DFT (r2SCAN) predicts that a (11-20) slab of LaBaNO (R3m, rhombohedral) (5.7 Å film) has a surface energy σ of 1.14 J m⁻².